DFT results

Q: What does PBEsol give for PtSnO₂ (space group R3̄m, no. 166)?
A: The resistivity times mean free path, ρλ (in the basal plane) is 10.42 10⁻¹⁶ Ω m² and the resistivity times mean free path, ρλ (along c) is 42.80 10⁻¹⁶ Ω m².

Task: estimate the PBE result for NaNS2 (space group Imm2).
Answer: energy of formation 0.03 eV per atom

Q: What does PBE give for L12 Pd₃Fe (remark: without LO-TO splitting)?
A: The top optical phonon is 209 cm⁻¹.

Task: estimate the PET-MAD-S 1.6 (machine-learned potential) result for Hg₂AsI (space group R3m, no. 160) ((0001) biaxial strain, ε = +0.8%).
Answer: volume 34.7 Å³ per atom

Q: What does PBE give for a sheet of Mo₃WS₈?
A: The work function is 5.75 eV.

Task: estimate the PBEsol result for TaNb₃N₄ (space group P6̄m2, no. 187) ((0001) biaxial strain, ε = +1.5%) (remark: doubtful).
Answer: density of states within about 0.2 eV of the Fermi level 0.110 states/eV per atom

Q: What does PBEsol give for Na₂AuAlCl₆ (space group P4/mmm, no. 123) (lattice parameters set to Na₂TlAlCl₆ values)?
A: The mean distance to the nearest neighbour is 2.661 Å and the mean distance from the Au site to its 6 nearest neighbours is 2.784 Å.

Task: estimate the PBEsol result for InGa3O6 (space group Pc) (on the lattice of Al3InO6).
Answer: mean distance to the nearest neighbour 1.915 Å and mean distance from the Ga site to its 6 nearest neighbours 1.957 Å